First-principles data

| compound | theory | remark | minimum energy thermochemically required for the reaction at 0 K [eV] |
|---|---|---|---|
| electron-attachment-induced fragmentation of vapor-phase InCl3 into InCl2⁻ and neutral Cl | r2SCAN-D4//ωB97X-D3(BJ) | not checked against measurements | 0.40 |